compound & symmetry & case & method & remark & result \\
\hline
hexagonal ScCo$_3$B$_2$ & #191 & - & hybrid DFT (HSE06) & - & electronic DOS in a window of about ±0.2 eV centered on the Fermi energy 0.307 states/eV per atom \\
Ag2HgGeTe4 & I-4 & +1.5% biaxial strain in the (001) plane, other dimensions held & DFT (PBEsol) & - & strain energy per atom 4.172 meV per atom; ⟨σ$_∥$⟩ (tension positive) 1.379 GPa \\
cubic LiNbPtCd & #216 & - & PET-OMat-S (machine-learned potential) & without LO-TO splitting & highest-frequency Γ mode without LO–TO splitting 371 cm⁻¹ \\
rhombohedral ordered IrPTe$_{0.75}$S$_{0.25}$ & #146 & +3% biaxial strain in the (0001) plane, other dimensions held & hybrid DFT (HSE06) & without LO-TO splitting & highest-frequency Γ mode without LO–TO splitting 390 cm⁻¹ \\
YSc6InN8 & Cmmm & - & BEEF-vdW & - & harmonic mean of the directional hole effective masses 0.406 mₑ \\
rhombohedral Y$_2$In$_2$AlN$_5$ & #166 & - & hybrid DFT (HSE06) & - & computed E$_g$ 2.50 eV \\
tetragonal LaCo$_2$B$_2$ & #139 & -3% biaxial strain in the (001) plane, other dimensions held & hybrid DFT (HSE06) & - & lowest zone-center optical phonon frequency (negative if imaginary) 133.4 cm⁻¹ \\
tetragonal ordered GaP$_{0.5}$As$_{0.25}$Sb$_{0.25}$ & #115 & - & DFT (PBEsol) & - & average electron effective mass 0.05 mₑ \\